With r2SCAN meta-GGA, we obtain for CoNi4Pt3 (P4/mmm) (remark: metallic, and in good metals electrons carry most of the heat) a Pugh ratio (K/G) of 2.63, a longitudinal sound velocity of 4.88 km s⁻¹, a vt of 2.45 km s⁻¹, a mean sound velocity vm of 2.75 km s⁻¹, a Debye temperature θD of 352 K and a minimum lattice thermal conductivity κ_min of 1.0 W/m-K.